r²SCAN run on amorphous In-Ga-Zn oxide (In:Ga:Zn = 3:2:1), Ga atom (bonded to 4 O; 2.63 Å from the defect) at interstitial H (charge +1; as a hydroxyl; nearest metals In at 2.4 Å, In at 2.6 Å, Ga at 2.6 Å, Ga at 2.6 Å and Zn at 2.7 Å) (remark: not checked against measurements; a learned potential made the glass; without the cell's charged background, about 0.2 eV higher per unit of positive charge; with the core hole its sign may differ) finished: initial-state contribution to the Ga 1s binding energy shift from the average over Ga atoms in the defect-free film = 0.06 eV, Ga 1s binding energy shift without final-state effects, relative to the same atom in the absence of the defect = 0.08 eV